Computed values

At the LAK on r2SCAN geometries level, an O atom (bonded to 1 In and 2 Ga; to 3 Ga without the defect; 1.45 Å from the defect) at an O vacancy (charge +2; the missing O was bonded to 1 In and 2 Ga; nearest metals In at 1.9 Å, Ga at 2.5 Å, Ga at 2.6 Å, Ga at 3.0 Å and Ga at 3.3 Å) in amorphous In-Ga-Zn oxide (In:Ga:Zn = 2:3:1) (remark: such values missed their lab check; a learned potential made the glass) shows a quadrupole coupling C_Q of ¹⁷O of 4.64 MHz. According to r2SCAN, an O atom (bonded to 1 In and 2 Ga; to 2 In and 2 Ga without the defect; 3.82 Å from the defect) at interstitial H (charge -1; as a hydroxyl; nearest metals Ga at 2.3 Å, Ga at 2.5 Å, Ga at 2.5 Å, Ga at 2.6 Å and Ga at 2.7 Å) in amorphous mixed oxide of indium, gallium and zinc in the atomic proportions 1:4:1 (remark: such values missed their lab check; a learned potential made the glass; it may ionize in a larger cell; metals trap two of the electrons, and in HSE06 such forms are almost never as stable as charge +1) has a quadrupole coupling C_Q of ¹⁷O of 5.13 MHz and a field-gradient asymmetry η of 0.57. According to r2SCAN with semicore states, an O atom (bonded to 4 Zn at 1.95 to 2.00 Å) in amorphous gallium zinc oxide with an atomic Ga:Zn ratio of 1:2 (defect-free quenched configuration #6) (remark: such values missed their lab check; a learned potential made the glass) has a quadrupole coupling C_Q of ¹⁷O of -0.86 MHz. At the HSE06 on r2SCAN geometries level, an O atom (bonded to 3 Ga; 3.03 Å from the defect) at an O vacancy (charge 0; the missing O was bonded to 3 Ga; nearest metals Ga at 1.5 Å, Ga at 1.8 Å, Ga at 2.4 Å, Zn at 3.2 Å and Ga at 3.5 Å) in amorphous gallium zinc oxide with an atomic Ga:Zn ratio of 5:1 (remark: such values missed their lab check; a learned potential made the glass) shows a quadrupole coupling C_Q of ¹⁷O of 6.08 MHz. According to LAK on r2SCAN geometries, an O atom (bonded to 3 In and 1 Ga at 1.92 to 2.49 Å) in amorphous indium gallium oxide with an atomic In:Ga ratio of 1:1 (defect-free quenched configuration #6) (remark: such values missed their lab check; a learned potential made the glass; the sign means little, as η is near 1) has a quadrupole coupling C_Q of ¹⁷O of -2.30 MHz. At the LAK on r2SCAN geometries level, an O atom (bonded to 2 In, 1 Ga and 1 Zn at 1.98 to 2.16 Å) in amorphous mixed oxide of indium, gallium and zinc in the atomic proportions 3:2:1 (defect-free quenched configuration #6) (remark: such values missed their lab check; a learned potential made the glass; the sign means little, as η is near 1) shows a quadrupole coupling C_Q of ¹⁷O of 1.67 MHz. According to r2SCAN, an O atom (bonded to 1 In and 2 Ga; 3.39 Å from the defect) at an O vacancy (charge +2; the missing O was bonded to 2 In and 2 Ga; nearest metals Ga at 1.7 Å, Ga at 2.2 Å, In at 2.5 Å, In at 2.9 Å and Ga at 3.1 Å) in amorphous In-Ga oxide (In:Ga = 1:5) (remark: such values missed their lab check; a learned potential made the glass; includes a lasting rearrangement of the glass; the sign means little, as η is near 1) has a quadrupole coupling C_Q of ¹⁷O of 3.27 MHz and a field-gradient asymmetry η of 0.92. According to r2SCAN, an O atom (bonded to 3 In and 1 Zn; 3.25 Å from the defect) at an O vacancy with one H 2.7 Å away (charge -1; as H on metal; the missing O was bonded to 2 In and 2 Zn; the metals nearest to the vacant site are In at 1.7 Å, Zn at 1.9 Å, In at 2.0 Å, Zn at 2.7 Å and Ga at 3.6 Å) in amorphous In-Ga-Zn oxide (In:Ga:Zn = 5:1:6) (remark: such values missed their lab check; a learned potential made the glass; it may ionize in a larger cell; metals trap two of the electrons, and in HSE06 such forms are almost never as stable as charge +1) has a quadrupole coupling C_Q of ¹⁷O of -1.58 MHz and a field-gradient asymmetry η of 0.29. According to LAK on r2SCAN geometries, an O atom (neighbours In at 2.11 Å (which has 6 O), In at 2.11 Å (5 O), In at 2.17 Å (6 O), In at 2.58 Å (4 O); 3.72 Å from the defect) at an O vacancy holding one H (charge -1; as H on metal; the missing O was bonded to 2 In and 2 Zn; nearest metals Zn at 1.9 Å, In at 2.2 Å, In at 2.3 Å, Zn at 2.3 Å and Zn at 3.0 Å) in amorphous mixed oxide of indium, gallium and zinc in the atomic proportions 3:1:1 (remark: such values missed their lab check; a learned potential made the glass; it may ionize in a larger cell; metals trap two of the electrons, and in HSE06 such forms are almost never as stable as charge +1) has a quadrupole coupling C_Q of ¹⁷O of -1.36 MHz and a field-gradient asymmetry η of 0.44. At the LAK on r2SCAN geometries level, an O atom (bonded to 3 In; 3.45 Å from the defect) at interstitial H (charge +1; as a hydroxyl; nearest metals Zn at 2.6 Å, In at 2.7 Å, In at 3.0 Å, In at 3.0 Å and In at 3.0 Å) in amorphous mixed oxide of indium, gallium and zinc in the atomic proportions 2:1:1 (remark: such values missed their lab check; a learned potential made the glass; includes a lasting rearrangement of the glass) shows a quadrupole coupling C_Q of ¹⁷O of 4.47 MHz. According to r2SCAN with semicore states, an O atom (bonded to 1 In, 1 Ga and 2 Zn at 1.87 to 2.31 Å) in amorphous mixed oxide of indium, gallium and zinc in the atomic proportions 2:1:3 (defect-free quenched configuration #4) (remark: such values missed their lab check; a learned potential made the glass; the sign means little, as η is near 1) has a quadrupole coupling C_Q of ¹⁷O of -2.85 MHz. According to HSE06 on r2SCAN geometries, an O atom (bonded to 1 In and 2 Ga; 3.37 Å from the defect) at interstitial H (charge +1; as a hydroxyl; nearest metals Ga at 2.4 Å, Zn at 2.5 Å, In at 2.9 Å, Zn at 3.0 Å and Ga at 3.3 Å) in amorphous phase of InGaZnO₄ (3 K/ps quench) (remark: such values missed their lab check; a learned potential made the glass) has a quadrupole coupling C_Q of ¹⁷O of -4.31 MHz. At the r2SCAN level, an O atom (bonded to 1 In and 2 Ga; 2.60 Å from the defect) at an O vacancy with one H 4.3 Å away (charge -1; as H on metal; the missing O was bonded to 2 In and 1 Ga; the metals nearest to the vacant site are In at 1.8 Å, In at 2.0 Å, In at 2.2 Å, In at 2.3 Å and In at 3.8 Å) in amorphous In-Ga oxide (In:Ga = 2:1) (remark: such values missed their lab check; a learned potential made the glass; it may ionize in a larger cell; metals trap two of the electrons, and in HSE06 such forms are almost never as stable as charge +1) shows a quadrupole coupling C_Q of ¹⁷O of 5.62 MHz and a field-gradient asymmetry η of 0.21. At the HSE06 on r2SCAN geometries level, an O atom (bonded to 4 In; 3.38 Å from the defect) at an O vacancy (charge +2; the missing O was bonded to 4 In; nearest metals In at 2.3 Å, In at 2.7 Å, In at 2.7 Å, In at 2.8 Å and In at 3.4 Å) in amorphous indium zinc oxide with an atomic In:Zn ratio of 5:1 (remark: such values missed their lab check; a learned potential made the glass) shows a quadrupole coupling C_Q of ¹⁷O of 2.04 MHz. According to HSE06 on r2SCAN geometries, an O atom (bonded to 1 Ga and 3 Zn; 2.44 Å from the defect) at an O vacancy holding one H (charge +1; as H on metal; the missing O was bonded to 2 Ga and 1 Zn; nearest metals Ga at 1.7 Å, Zn at 2.0 Å, Ga at 2.5 Å, Zn at 2.9 Å and Ga at 3.1 Å) in amorphous gallium zinc oxide with an atomic Ga:Zn ratio of 2:1 (remark: such values missed their lab check; a learned potential made the glass; includes a lasting rearrangement of the glass) has a quadrupole coupling C_Q of ¹⁷O of 3.54 MHz. At the LAK on r2SCAN geometries level, an O atom (bonded to 3 Ga; 1.78 Å from the defect) at an O vacancy (charge +2; the missing O was bonded to 3 Ga; nearest metals Ga at 1.9 Å, Ga at 2.1 Å, Ga at 2.4 Å, Ga at 3.3 Å and Ga at 3.3 Å) in amorphous mixed oxide of indium, gallium and zinc in the atomic proportions 1:3:2 (remark: such values missed their lab check; a learned potential made the glass; includes a lasting rearrangement of the glass) shows a quadrupole coupling C_Q of ¹⁷O of 5.68 MHz. At the HSE06 on r2SCAN geometries level, an O atom (bonded to 2 In and 1 Ga; 3.40 Å from the defect) at an O vacancy (charge 0; the missing O was bonded to 2 In and 2 Ga; nearest metals In at 1.8 Å, Ga at 2.1 Å, Ga at 2.1 Å, In at 2.6 Å and Ga at 3.3 Å) in amorphous In-Ga oxide (In:Ga = 1:2) (remark: such values missed their lab check; a learned potential made the glass) shows a quadrupole coupling C_Q of ¹⁷O of 5.96 MHz. According to r2SCAN, an O atom (bonded to 3 In and 1 Zn; 3.87 Å from the defect) at an O vacancy holding one H (charge -1; as H on metal; the missing O was bonded to 4 In; nearest metals In at 2.0 Å, In at 2.2 Å, In at 2.3 Å, In at 2.6 Å and Zn at 3.5 Å) in amorphous In-Zn oxide (In:Zn = 2:1) (remark: such values missed their lab check; a learned potential made the glass; it may ionize in a larger cell; metals trap two of the electrons, and in HSE06 such forms are almost never as stable as charge +1; the sign means little, as η is near 1) has a quadrupole coupling C_Q of ¹⁷O of -3.14 MHz and a field-gradient asymmetry η of 0.94. According to LAK on r2SCAN geometries, an O atom (bonded to 1 Ga and 3 Zn; 2.74 Å from the defect) at an O vacancy holding one H (charge +1; as H on metal; the missing O was bonded to 2 Ga and 1 Zn; nearest metals Ga at 1.7 Å, Zn at 2.0 Å, Ga at 2.9 Å, Zn at 3.1 Å and Ga at 3.4 Å) in amorphous gallium zinc oxide with an atomic Ga:Zn ratio of 1:5 (remark: such values missed their lab check; a learned potential made the glass) has a quadrupole coupling C_Q of ¹⁷O of 2.37 MHz. At the LAK on r2SCAN geometries level, an O atom (bonded to 2 Ga and 1 Zn; 1.61 Å from the defect) at interstitial H (charge -1; as a hydroxyl; nearest metals Zn at 2.2 Å, Zn at 2.4 Å, Ga at 2.5 Å, Ga at 3.0 Å and Ga at 3.0 Å) in amorphous gallium zinc oxide with an atomic Ga:Zn ratio of 1:1 (remark: such values missed their lab check; a learned potential made the glass; metals trap two of the electrons; includes a lasting rearrangement of the glass) shows a quadrupole coupling C_Q of ¹⁷O of -3.61 MHz. According to HSE06 on r2SCAN geometries, an O atom (bonded to 1 Ga and 2 Zn; 3.65 Å from the defect) at an O vacancy holding two H (charge +2; as one H on metal and a hydroxyl; the missing O was bonded to 1 In, 1 Ga and 2 Zn; nearest metals Ga at 1.9 Å, Zn at 2.0 Å, In at 2.6 Å, Ga at 3.3 Å and Zn at 3.5 Å) in amorphous mixed oxide of indium, gallium and zinc in the atomic proportions 1:1:4 (remark: such values missed their lab check; a learned potential made the glass; the structure isn't a minimum in HSE06) has a quadrupole coupling C_Q of ¹⁷O of 4.77 MHz. At the HSE06 on r2SCAN geometries level, an O atom (bonded to 4 Zn; 3.10 Å from the defect) at interstitial H (charge -1; as a hydroxyl; nearest metals Zn at 2.3 Å, In at 2.4 Å, Zn at 2.5 Å, Zn at 2.6 Å and In at 3.1 Å) in amorphous indium zinc oxide with an atomic In:Zn ratio of 1:2 (remark: such values missed their lab check; a learned potential made the glass; it may ionize in a larger cell; metals trap two of the electrons, and in HSE06 such forms are almost never as stable as charge +1; includes a lasting rearrangement of the glass) shows a quadrupole coupling C_Q of ¹⁷O of -2.71 MHz. At the LAK on r2SCAN geometries level, an O atom (bonded to 3 Ga; to 2 Ga without the defect; 3.86 Å from the defect) at interstitial H (charge -1; as H on metal; nearest metals Ga at 1.7 Å, In at 2.1 Å, Zn at 3.5 Å, Ga at 3.6 Å and Ga at 3.8 Å) in amorphous mixed oxide of indium, gallium and zinc in the atomic proportions 1:2:1 (remark: such values missed their lab check; a learned potential made the glass; usually not the lowest form at this charge; includes a lasting rearrangement of the glass) shows a quadrupole coupling C_Q of ¹⁷O of 5.28 MHz. At the LAK on r2SCAN geometries level, an O atom (bonded to 3 In; 3.77 Å from the defect) at an O vacancy holding one H (charge +1; as H on metal; the missing O was bonded to 3 In and 1 Ga; nearest metals In at 2.1 Å, In at 2.1 Å, Ga at 2.4 Å, In at 2.6 Å and In at 3.6 Å) in amorphous In-Ga oxide (In:Ga = 3:1) (remark: such values missed their lab check; a learned potential made the glass) shows a quadrupole coupling C_Q of ¹⁷O of 4.28 MHz.